Computed values

When FeNi3GaAl3 intermetallic (space group P4mm) is calculated with WC, the volume is 12 Å³/atom.